[MACE-MPA-0 (machine-learned potential)] tetragonal TiSrO₃ (I4/mcm), neutral O vacancy (V_O) (6-fold site), 40-atom cell, from the pure elements (remark: doubtful): E_form = 4.76 eV
[PET-OMat-S+D3(BJ) (machine-learned potential)] Ga₂SeS (P6̄m2), neutral Se antisite on the Ga site (Se_Ga) (next to 1 Ga and 3 S), 32-atom cell, from the pure elements: E_form = 2.48 eV
[r2SCAN+rVV10] Al₂V₃TiC₂ (P3m1), neutral Al antisite on the Ti site (Al_Ti), 32-atom cell, from the pure elements: E_form = 1.75 eV
[DFT-r2SCAN] normal spinel Ga₂CoO₄, neutral Ga vacancy (V_Ga), 28-atom cell, from the pure elements (remark: doubtful: it includes the strain energy of another functional's geometry): E_form = 6.44 eV
[DFT-PBEsol] CuPt-type GaInAs₂, neutral As vacancy (V_As) (next to 3 Ga and 1 In), 28-atom cell, from the pure elements: E_form = 2.83 eV
[DFT-PBE] Sn₂Au₄K (I4/mcm), neutral Sn vacancy (V_Sn), 28-atom cell, from the pure elements: E_form = 1.16 eV
[DFT-PBEsol] rutile VO₂ (P4₂/mnm), neutral O vacancy (Vac_O), 24-atom cell, V-rich: E_form = 0.21 eV
[DFT-PBEsol] β-Si₃N₄ (P6₃/m), neutral N vacancy (V_N) (site 1 of 2), 28-atom cell, Si-rich: E_form = 3.64 eV
[DFT-r2SCAN] GeSi4C (Imm2), neutral Si-on-Ge antisite, 30-atom cell, from the pure elements (remark: doubtful: it includes the strain energy of another functional's geometry): E_form = -0.44 eV
[DFT-PBE] AlGa₄As₅ (Cm), neutral native As interstitial (Asᵢ), 30-atom cell, from the pure elements (remark: doubtful): E_form = 3.07 eV
[MACE-MPA-0 (machine-learned potential)] TiZr₂HfN₂ (Amm2), neutral Hf vacancy (V_Hf), 24-atom cell, from the pure elements: E_form = 2.96 eV
[DFT-PBE] B2 RuTi (Pm3̄m), neutral Ti vacancy (V_Ti), 32-atom cell, Ru-rich: E_form = 2.36 eV
[DFT-PBE] Ti2CuAl (Pmmm), neutral Cu-on-Al antisite, 32-atom cell, from the pure elements: E_form = 0.81 eV
[DFT (LDA)] Al5PSbAs3 (P1), neutral Al vacancy (next to 2 As and 2 Sb), 30-atom cell, from the pure elements (remark: doubtful: it includes the strain energy of another functional's geometry): E_form = 3.11 eV
[DFT-PBEsol] Si3GeSn2 (P3m1), neutral Sn-on-Ge antisite, 24-atom cell, from the pure elements: E_form = 0.08 eV
[MACE-MPA-0 (machine-learned potential)] cubic TaC, neutral C vacancy (V_C), 32-atom cell, C-rich: E_form = 0.23 eV
[DFT-PBE] Al₄GaP₅ (Cm), neutral Ga antisite on the Al site (Ga_Al) (site 3 of 4), 30-atom cell, from the pure elements (remark: doubtful): E_form = 0.43 eV
[PET-OMAD-S (machine-learned potential)] CdPt₅As (P4/mmm), neutral native Pt interstitial (Ptᵢ), 28-atom cell, from the pure elements: E_form = 1.77 eV
[DFT (LDA)] VMoSTe₃ (P3m1), neutral Mo antisite on the vanadium site (Mo_V), 24-atom cell, from the pure elements (remark: doubtful: it includes the strain energy of another functional's geometry): E_form = 0.46 eV
[PW91] AlGa₃As₄ (P1), neutral As antisite on the Ga site (As_Ga) (site 2 of 3), under +1% of biaxial strain in the (001) plane ({311} on the underlying cubic axes), 32-atom cell, from the pure elements (remark: doubtful: it includes the strain energy of another functional's geometry): E_form = 2.15 eV
[DFT-PBEsol] Al₆TiTa (P6̄m2), neutral Al vacancy (V_Al) (site 2 of 2), 24-atom cell, from the pure elements: E_form = 1.22 eV
[SevenNet-0+D3(BJ) (machine-learned potential)] hexagonal α-Al₂S₃, neutral S vacancy (V_S) (site 2 of 3), 30-atom cell, Al-rich: E_form = 1.59 eV
[DFT-PBE] Sn₃Ge₃N₈ (Pm), neutral Ge vacancy (V_Ge) (site 1 of 3), 28-atom cell, from the pure elements (remark: doubtful: it includes the strain energy of another functional's geometry): E_form = 8.11 eV
[DFT-PBE] Sn3Ge4Si5 (P3m1), neutral Si vacancy (site 2 of 5), 36-atom cell, from the pure elements: E_form = 0.94 eV